Simulation summary

According to GGA-PBEsol, VTiSi2 [R-3m, #166] (lattice fixed to that of TiTaSi2) has a basal-plane ρλ of 12.85 10⁻¹⁶ Ω m² and a c-axis resistivity–mean free path product of 22.50 10⁻¹⁶ Ω m². According to GGA-PBEsol, α-Ti [P63/mmc] has a basal-plane ρλ of 12.23 10⁻¹⁶ Ω m² and a c-axis resistivity–mean free path product of 9.691 10⁻¹⁶ Ω m². At the GGA-PBEsol level, InAg2Au [P-6m2, #187] shows a basal-plane ρλ of 10.79 10⁻¹⁶ Ω m², a c-axis resistivity–mean free path product of 12.13 10⁻¹⁶ Ω m², a Poisson's ratio (Voigt–Reuss–Hill average) of 0.389, a vL (polycrystal) of 3.391 km/s, a transverse sound velocity vt of the polycrystalline aggregate of 1.445 km/s and a θD^el of 185.1 K. According to GGA-PBEsol, AlCu2Ag [R3m, #160] has a basal-plane ρλ of 9.923 10⁻¹⁶ Ω m² and a c-axis resistivity–mean free path product of 10.45 10⁻¹⁶ Ω m². At the GGA-PBEsol level, TiNb2N3 [I4/mmm, #139] shows a basal-plane ρλ of 4.634 10⁻¹⁶ Ω m², a c-axis resistivity–mean free path product of 6.720 10⁻¹⁶ Ω m², a Poisson's ratio (Voigt–Reuss–Hill average) of 0.275, a vL (polycrystal) of 8.562 km/s, a transverse sound velocity vt of the polycrystalline aggregate of 4.769 km/s and a θD^el of 730.8 K. At the GGA-PBE level, VTaN [P3m1, #156] (lattice fixed to that of TaNbN) shows a basal-plane ρλ of 11.66 10⁻¹⁶ Ω m² and a c-axis resistivity–mean free path product of 11.64 10⁻¹⁶ Ω m². At the GGA-PBEsol level, W2TaMo [P4/mmm, #123] (lattice fixed to that of TiTaW2) shows a basal-plane ρλ of 10.02 10⁻¹⁶ Ω m² and a c-axis resistivity–mean free path product of 9.758 10⁻¹⁶ Ω m². According to GGA-PBEsol, NiWMo [P3m1, #156] (lattice fixed to that of MoCoNi) has a basal-plane ρλ of 4.614 10⁻¹⁶ Ω m² and a c-axis resistivity–mean free path product of 15.59 10⁻¹⁶ Ω m². According to WC, hcp elemental cadmium (at 8 GPa) has a basal-plane ρλ of 13.26 10⁻¹⁶ Ω m² and a c-axis resistivity–mean free path product of 9.511 10⁻¹⁶ Ω m². According to GGA-PBEsol, TiAl [P-3m1] has a basal-plane ρλ of 8.371 10⁻¹⁶ Ω m² and a c-axis resistivity–mean free path product of 29.07 10⁻¹⁶ Ω m². According to GGA-PBEsol, RuCuAg [P3m1, #156] (lattice fixed to that of AgCuAl) has a basal-plane ρλ of 6.151 10⁻¹⁶ Ω m² and a c-axis resistivity–mean free path product of 9.269 10⁻¹⁶ Ω m². According to GGA-PBE, AlAgPtIr [P4mm, #99] (lattice fixed to that of CoPtAgAl) has a basal-plane ρλ of 8.350 10⁻¹⁶ Ω m² and a c-axis resistivity–mean free path product of 15.84 10⁻¹⁶ Ω m².